DFT results

ScCu₄In in F-43m, cubic | PBE | volume per atom: 14.9 Å³/atom